Within PBEsol+D3, Hg₆SSeTe₄ (P3m1) is found to have a calculated band gap E_g of 0.00 eV.
CdAsP (R3m) was studied in RPA@r²SCAN (remark: doubtful: it includes the strain energy of another functional's geometry), where its E_f equals 0.18 eV per atom.
In₅AlAs₂P₄ (P1) was studied in TPSSh, where its calculated band gap E_g equals 1.43 eV.
Within HSE06, Al₂GeS (I-42d) (at 4 GPa) is found to have a volume of 20.8 Å^3/atom.
Within AM05, Ga₂SbP₂As (Pmm2) (on the lattice of Ga2AlP2As) is found to have an electronic density of states near the Fermi level (within about 0.4 eV) of 0.426 states/eV per atom.
Ir₄CoAl₅ (P4/mmm) was studied in SevenNet-0 (machine-learned potential), where its arithmetic mean of the Voigt and Reuss shear moduli equals 31.29 GPa, its Young's modulus E in the Hill approximation equals 89.05 GPa, its C11 equals 229.6 GPa, its C12 equals 185.5 GPa, its C13 equals 184.8 GPa and its C33 equals 191.9 GPa.
Fe₂CrMn (Fm-3m) was studied in PBEsol, where its net magnetic moment μ equals 1.19 μB/atom.
Within PET-OMat-S (machine-learned potential), CuGa4MnSe8 (R3m) is found to have an E_f of -0.44 eV per atom.
COS (R3m) (at 4.5 GPa) was studied in GW (G0W0 from r²SCAN), where its calculated smallest direct gap equals 7.691 eV.
AlGa₃S₄Cl₄ (Cm) was studied in r²SCAN+D3(BJ), where its E_f equals -1.24 eV per atom.
MgTiN₂ (Pnma) was studied in PET-OMat-S (machine-learned potential), where its E_f equals -1.36 eV per atom.
MnCo₂Pb (Fm-3m) (-0.75% uniaxial strain along [001]) was studied in PBEsol+DMFT, where its calculated band gap E_g equals 0.00 eV.